Calculated properties

Within r²SCAN, V2Ni8Pt [C2/m, monoclinic] is found to have a net magnetic moment of 0.21 μB per atom.
SrPdCuGa2 [P4/nmm] was studied in r²SCAN, where its reflectance (450 nm) equals 60 %, its reflectance (550 nm) equals 71 %, its reflectance (633 nm) equals 76 % and its reflectance (650 nm) equals 76 %.